Calculated properties

formula	symmetry	system	functional	remark	result	expt.
InMnH3	R3m	-	DFT-LDA	-	density of states within about 0.4 eV of the Fermi level 0.384 states/eV per atom; spin polarisation near the Fermi level -26.17 %; largest spin moment on one atom 1.012 μB	-
α-NaS	P-62m	-	HSE03	-	calculated widest gap near the Fermi level 1.698 eV; calculated gap between filled and empty levels 1.698 eV	-
MoPt2-type VNi₂(010)	-	8.8 Å slab	DFT (PBEsol)	-	surface energy 3.24 J/m2	-
Cd₂HgTe₃	No. 119	neutral Cdᵢ, supercell size: 30 atoms	DFT (PBEsol)	-	largest shift of a host atom 2.735 Å	-
In₅Ga₂AlSb₈	No. 38	-	PET-OMat-S (machine-learned potential)	-	formation energy -0.11 eV/atom	-
CoCu₄	No. 12	-	DFT (PBEsol)	-	lattice constant a 8.331 Å; lattice constant b 2.472 Å; lattice constant c 6.163 Å; density 9.352 g/cm³; mean distance to the nearest neighbour 2.472 Å; β of the conventional cell 118.8 °	-
hcp Ag	P63/mmc	(0001) surface, 11.8 Å film	DFT-LDA	-	density of states within about 0.2 eV of the Fermi level 0.292 states/eV per atom	-
fcc Pt(001)	-	9.9 Å slab	rVV10	-	work function 5.92 eV	Pt (fcc, Fm-3m): work function = 5.65 eV (polycrystal)
ordered Mg₀.₅Zn₀.₅O(112̄0)	No. 166	9.0 Å slab	DFT (PBE)	-	ionization energy 4.57 eV	-
ReSTe	No. 186	-	DFT (PBE)	doubtful: it includes the strain energy of another functional's geometry	formation energy 0.03 eV/atom	-
InGaPAs(010)	No. 8	8.2 Å slab	HSE06@PBE	-	electron affinity 3.66 eV	-
In₂GaAs₃	No. 119	neutral Asᵢ, relative to the pure elements, supercell of 30 atoms	DFT (PBE)	doubtful: it includes the strain energy of another functional's geometry	formation energy 2.94 eV	-